DFT results

| compound | system | theory | remark | nearest-neighbour Br_ads–Si_surf distance [Å] | nearest-neighbour Br_ads–Nb_surf distance [Å] |
|---|---|---|---|---|---|
| atomic Br adsorbate on Si-terminated NbSi2(10-12) with a preadsorbed Br density of 6.5 per nm² | surface cell area 1.53 nm² | rev-vdW-DF2 | the surface itself rearranges | 2.54 | 2.73 |